Ba3Au3In in C2/m, monoclinic was studied in r²SCAN, where its density of states at the Fermi level equals 0.61 per eV per atom.
BaMgInAl2 in Imm2, orthorhombic was studied in r²SCAN, where its Fermi-level DOS projected onto Ba 5d orbitals (per eV per Ba atom) equals 0.51, its Fermi-level DOS projected onto In 5s orbitals (per eV per In atom) equals 0.019, its Fermi-level DOS projected onto In 5p orbitals (per eV per In atom) equals 0.43 and its Fermi-level DOS projected onto Al 3p orbitals (per eV per Al atom) equals 0.28.
Within r²SCAN, K4ReO4 in C2/m, monoclinic is found to have an O NQCC (absolute value) of 2.96 MHz and a maximum oxygen nuclear quadrupole resonance (NQR) frequency of 0.849 MHz.
MnCo3B4 in Pm, monoclinic was studied in r²SCAN, where its electric field gradient Vzz at Mn equals -2.30 ×10²¹ V/m², its (Vxx − Vyy)/Vzz at the Mn site equals 0.06, its Mn NQCC (absolute value) equals 18.3 MHz and its maximum manganese nuclear quadrupole resonance (NQR) frequency equals 5.50 MHz.
TiAu2 in I4/mmm was studied in r²SCAN, where its D(EF) with spin-orbit interaction equals 0.44 per eV per atom.
BaSn3 in R-3m was studied in r²SCAN, where its ρλ along the worst axis equals 34.3 ×10⁻¹⁶ Ω m².
The 121Sb Mössbauer parameters of SnSb4Te7 in P21/m, monoclinic was studied in r2SCAN+rVV10, where its average Mössbauer isomer shift (IS) referenced to InSb equals -5.70 mm/s.
Within r2SCAN+rVV10, LuSI in Pmmn, orthorhombic is found to have a mean Bader atomic volume of lutetium of 14.2 Å^3, a mean Bader atomic volume of sulfur of 30.9 Å^3 and a mean Bader atomic volume of iodine of 51.2 Å^3.
Within r²SCAN, Zr2Cu2GeSiAs2 in P-4m2, tetragonal is found to have a real part of the dielectric constant at a wavelength of 633 nm of 8.1 and an imaginary part of the dielectric constant at a wavelength of 633 nm of 19.
Within r²SCAN, ZrTi3C2S2 in P3m1, trigonal is found to have a mean net atomic charge of Zr from Bader analysis of 1.77 e, a mean net atomic charge of Ti from Bader analysis of 1.66 e, a mean net atomic charge of C from Bader analysis of -2.06 e and a mean net atomic charge of S from Bader analysis of -1.32 e.
Ba2Au7Ge in P-4m2, tetragonal was studied in r²SCAN, where its plasma energy ħω_p equals 3.69 eV, its root mean square (RMS) electron velocity on the Fermi surface equals 7.01 ×10⁵ m/s, its electrical resistivity times electron MFP equals 26.3 ×10⁻¹⁶ Ω m², its lowest Drude plasma frequency equals 2.08 eV, its largest intraband plasma frequency equals 4.27 eV and its ρ0λ along the best axis equals 19.7 ×10⁻¹⁶ Ω m².
Within r2SCAN+rVV10, LiPbAcTe3 in P21/m, monoclinic is found to have an energy above the convex hull of 48 meV/atom, a cohesive energy of 3.89 eV atom⁻¹, a crystal density of 6.72 g/cm3 and a ΔEf with SOC of -1.171 eV atom⁻¹.
Ag3Bi7S12 in C2/m, monoclinic was studied in r²SCAN, where its energy above the convex hull equals 4 meV/atom, its cohesive energy equals 3.10 eV atom⁻¹, its crystal density equals 6.67 g/cm3 and its ΔEf with SOC equals -0.266 eV atom⁻¹.
Ba3Cu4Al2 in C2/m, monoclinic was studied in r²SCAN, where its imaginary part of the interband dielectric function at 3 eV equals 5.4 and its imaginary part of the interband dielectric function at 5 eV equals 4.0.
Within r²SCAN, Y3Ir2In4 in P-6, hexagonal is found to have a D(EF) with spin-orbit interaction of 0.57 per eV per atom.
Within r2SCAN+rVV10, BaAu2Sb2 in P4/nmm, tetragonal is found to have a reflectance at 450 nm of 47 %, a reflectance at 550 nm of 49 %, a reflectance at 633 nm of 48 % and a reflectance at 650 nm of 48 %.